Computed values

1. tetragonal perovskite SrNbO<sub>3</sub> [I4/mcm]: r²SCAN contrast of the reflectance between polarisations at 633 nm 1 points, mean ε2 of the transitions between bands from 800 to 2500 nm 0.3, mean absorption of a small sphere in water from 700 to 1350 nm 50.2 μm² per μm³, mean absorption of a small sphere in water from 400 to 700 nm 12.2 μm² per μm³
2. Li3CuS8 [P21212]: r²SCAN contrast of the reflectance between polarisations at 633 nm 65 points, mean ε2 of the transitions between bands from 800 to 2500 nm 13.8, mean absorption of a small sphere in water from 700 to 1350 nm 16.9 μm² per μm³, mean absorption of a small sphere in water from 400 to 700 nm 27.2 μm² per μm³
3. hexagonal NaTiO<sub>2</sub> [P6<sub>3</sub>/mmc]: r²SCAN contrast of the reflectance between polarisations at 633 nm 22 points, mean ε2 of the transitions between bands from 800 to 2500 nm 2.8, mean absorption of a small sphere in water from 700 to 1350 nm 28.3 μm² per μm³, mean absorption of a small sphere in water from 400 to 700 nm 3.3 μm² per μm³
4. trigonal Li<sub>5</sub>MgHf<sub>18</sub>N<sub>24</sub> [P-3m1], wavelength: 633, thickness: 10: GGA-PBEsol contrast of the reflectance between polarisations at 633 nm 0 points, mean absorption of a small sphere in water from 400 to 700 nm 6.4 μm² per μm³, mean absorption of a small sphere in water from 700 to 1350 nm 31.2 μm² per μm³, mean ε2 of the transitions between bands from 800 to 2500 nm 0.3
5. rhombohedral Li<sub>2</sub>Hf<sub>3</sub>N<sub>4</sub> [R-3m]: r²SCAN contrast of the reflectance between polarisations at 633 nm 18 points, redness a* less yellowness b* -14
6. hexagonal Sc<sub>2</sub>OS [P6<sub>3</sub>/mmc]: r²SCAN+rVV10 contrast of the reflectance between polarisations at 633 nm 9 points
7. orthorhombic Ca<sub>3</sub>YO<sub>4</sub> [Cmmm]: r²SCAN contrast of the reflectance between polarisations at 633 nm 40 points, mean ε2 of the transitions between bands from 800 to 2500 nm 0.6, mean absorption of a small sphere in water from 700 to 1350 nm 53.0 μm² per μm³, mean absorption of a small sphere in water from 400 to 700 nm 9.3 μm² per μm³
8. triclinic Sc<sub>7</sub>O<sub>2</sub>N<sub>5</sub> [P-1]: r²SCAN contrast of the reflectance between polarisations at 633 nm 8 points, mean ε2 of the transitions between bands from 800 to 2500 nm 2.8, mean absorption of a small sphere in water from 700 to 1350 nm 40.5 μm² per μm³, mean absorption of a small sphere in water from 400 to 700 nm 5.8 μm² per μm³
9. orthorhombic Sc<sub>2</sub>Hf<sub>5</sub>N<sub>8</sub> [Immm]: r²SCAN contrast of the reflectance between polarisations at 633 nm 13 points, mean ε2 of the transitions between bands from 800 to 2500 nm 0.1, mean absorption of a small sphere in water from 700 to 1350 nm 27.9 μm² per μm³, mean absorption of a small sphere in water from 400 to 700 nm 8.0 μm² per μm³
10. rhombohedral Nd<sub>3</sub>Th<sub>4</sub>N<sub>7</sub> [R3]: r²SCAN contrast of the reflectance between polarisations at 633 nm 7 points, redness a* less yellowness b* 53
11. tetragonal AgBr<sub>2</sub> [P4/nmm]: r²SCAN contrast of the reflectance between polarisations at 633 nm 80 points
12. rhombohedral Ag<sub>2</sub>AlO<sub>2</sub> [R-3m]: r²SCAN contrast of the reflectance between polarisations at 633 nm 22 points, mean ε2 of the transitions between bands from 800 to 2500 nm 0.0, mean absorption of a small sphere in water from 700 to 1350 nm 23.1 μm² per μm³, mean absorption of a small sphere in water from 400 to 700 nm 10.8 μm² per μm³
13. C8H8Br [C222]: r²SCAN contrast of the reflectance between polarisations at 633 nm 87 points
14. triclinic Y<sub>2</sub>Hg<sub>9</sub>Ge<sub>4</sub>F<sub>24</sub> [P-1]: r²SCAN+D4 contrast of the reflectance between polarisations at 633 nm 61 points
15. orthorhombic SrSc<sub>4</sub>O<sub>6</sub> [Cmcm]: r²SCAN contrast of the reflectance between polarisations at 633 nm 22 points, mean ε2 of the transitions between bands from 800 to 2500 nm 8.0, mean absorption of a small sphere in water from 700 to 1350 nm 28.8 μm² per μm³, mean absorption of a small sphere in water from 400 to 700 nm 20.8 μm² per μm³
16. ZnSc8Ti9N18 [R3m]: r²SCAN contrast of the reflectance between polarisations at 633 nm 11 points, mean ε2 of the transitions between bands from 800 to 2500 nm 6.1, mean absorption of a small sphere in water from 700 to 1350 nm 22.9 μm² per μm³, mean absorption of a small sphere in water from 400 to 700 nm 15.5 μm² per μm³
17. cubic perovskite BaBiO<sub>3</sub>: r²SCAN+rVV10 contrast of the reflectance between polarisations at 633 nm 0 points, mean ε2 of the transitions between bands from 800 to 2500 nm 0.0, mean absorption of a small sphere in water from 700 to 1350 nm 41.6 μm² per μm³, mean absorption of a small sphere in water from 400 to 700 nm 3.6 μm² per μm³
18. Nd14Bi6O15 [P-4m2]: r²SCAN contrast of the reflectance between polarisations at 633 nm 41 points, redness a* less yellowness b* 43
19. monoclinic Sr<sub>3</sub>YO<sub>4</sub> [P2/c]: r²SCAN+rVV10 contrast of the reflectance between polarisations at 633 nm 4 points, mean ε2 of the transitions between bands from 800 to 2500 nm 1.0, mean absorption of a small sphere in water from 700 to 1350 nm 55.4 μm² per μm³, mean absorption of a small sphere in water from 400 to 700 nm 4.4 μm² per μm³
20. LaHfN2 [Fd-3m]: r²SCAN contrast of the reflectance between polarisations at 633 nm 0 points, mean ε2 of the transitions between bands from 800 to 2500 nm 16.5, mean absorption of a small sphere in water from 700 to 1350 nm 11.3 μm² per μm³, mean absorption of a small sphere in water from 400 to 700 nm 28.4 μm² per μm³
21. trigonal Be<sub>12</sub>SiB<sub>6</sub> [P3m1], wavelength: 633, thickness: 10: GGA-PBEsol contrast of the reflectance between polarisations at 633 nm 18 points, redness a* less yellowness b* 19
22. cubic Na<sub>4</sub>Li<sub>8</sub>Sn<sub>3</sub>Sb [Pm-3m]: r²SCAN contrast of the reflectance between polarisations at 633 nm 0 points, mean ε2 of the transitions between bands from 800 to 2500 nm 10.6, mean absorption of a small sphere in water from 700 to 1350 nm 29.1 μm² per μm³, mean absorption of a small sphere in water from 400 to 700 nm 4.3 μm² per μm³
23. trigonal Cu<sub>2</sub>H [P-3m1]: r²SCAN contrast of the reflectance between polarisations at 633 nm 39 points
24. cubic Cs<sub>6</sub>O [Fd-3m], wavelength: 633, thickness: 10: r²SCAN contrast of the reflectance between polarisations at 633 nm 0 points, mean absorption of a small sphere in water from 400 to 700 nm 8.5 μm² per μm³, mean absorption of a small sphere in water from 700 to 1350 nm 43.9 μm² per μm³, mean ε2 of the transitions between bands from 800 to 2500 nm 3.5
25. Hf3N4H [P4mm]: r²SCAN contrast of the reflectance between polarisations at 633 nm 1 points, mean ε2 of the transitions between bands from 800 to 2500 nm 0.9, mean absorption of a small sphere in water from 700 to 1350 nm 32.0 μm² per μm³, mean absorption of a small sphere in water from 400 to 700 nm 8.3 μm² per μm³
26. K2Li2Ba4Ag4Po3Te9 [Pmm2], wavelength: 633, thickness: 10: GGA-PBEsol contrast of the reflectance between polarisations at 633 nm 18 points, redness a* less yellowness b* 14
27. rhombohedral ZnSc<sub>8</sub>Hf<sub>6</sub>N<sub>15</sub> [R3m]: r²SCAN contrast of the reflectance between polarisations at 633 nm 14 points, redness a* less yellowness b* 60
28. tetragonal (NH<sub>4</sub>)<sub>4</sub>NbW<sub>3</sub>O<sub>12</sub> [I-4m2]: r²SCAN contrast of the reflectance between polarisations at 633 nm 4 points, mean ε2 of the transitions between bands from 800 to 2500 nm 0.9, mean absorption of a small sphere in water from 700 to 1350 nm 48.1 μm² per μm³, mean absorption of a small sphere in water from 400 to 700 nm 6.1 μm² per μm³
29. cubic MgHf<sub>3</sub>CN<sub>3</sub> [Pm-3m]: r²SCAN contrast of the reflectance between polarisations at 633 nm 0 points, mean ε2 of the transitions between bands from 800 to 2500 nm 5.3, mean absorption of a small sphere in water from 700 to 1350 nm 22.9 μm² per μm³, mean absorption of a small sphere in water from 400 to 700 nm 12.0 μm² per μm³
30. orthorhombic SrCaNb<sub>2</sub>O<sub>6</sub> [Pmn2<sub>1</sub>]: r²SCAN contrast of the reflectance between polarisations at 633 nm 20 points, redness a* less yellowness b* 16
31. cubic Mg<sub>8</sub>Cu<sub>8</sub>GaSn<sub>7</sub> [F-43m]: r²SCAN contrast of the reflectance between polarisations at 633 nm 0 points, redness a* less yellowness b* 69
32. orthorhombic Li<sub>2</sub>TaO<sub>3</sub> [Immm]: r²SCAN+rVV10 contrast of the reflectance between polarisations at 633 nm 92 points